Computed values

* rhombohedral Th<sub>2</sub>CP (space group R-3m): r²SCAN imaginary part of the dielectric constant due to interband transitions at 3 eV 8.3, imaginary part of the dielectric constant due to interband transitions at 5 eV 8.2
* Sr2Pt3AgAl4 (space group P-4m2): r²SCAN total DOS at the Fermi energy calculated with SOC 0.52 per eV per atom
* orthorhombic TaRu<sub>3</sub> (space group Pnma): r²SCAN shortest Ru–Ru distance 2.65 Å, shortest Ta–Ru bond length 2.67 Å
* rhombohedral Li<sub>3</sub>Pd<sub>3</sub>Zn<sub>2</sub> (space group R3m): r²SCAN Pd 4d PDOS per atom integrated over occupied states 9.6, band center ε_4d − E<sub>F</sub> of occupied Pd states -2.95 eV, Zn 3d PDOS per atom integrated over occupied states 10, band center ε_3d − E<sub>F</sub> of occupied Zn states -7.21 eV
* hexagonal Zr<sub>3</sub>Cu<sub>3</sub>Al<sub>2</sub> (space group P-62m): r²SCAN volume-normalized absorption cross section of a small nanosphere in water (400–700 nm) 15 μm²/μm³, volume-normalized absorption cross section of a small nanosphere in water (700–1350 nm) 5.8 μm²/μm³
* Zr4Bi3 (space group I-43d): r²SCAN plasma frequency ω<sub>p</sub> 2.31 eV, RMS Fermi velocity 2.57 ×10⁵ m/s, ρ·λ 25.2 ×10⁻¹⁶ Ω m²
* orthorhombic Sr<sub>2</sub>Rh<sub>3</sub>Ge<sub>2</sub> (space group Pmma): r²SCAN ρλ along the worst axis 31.0 ×10⁻¹⁶ Ω m²
* Fe3V2Sb(PO4)6 (space group R3): r2SCAN+U calculated band-gap energy 0.91 eV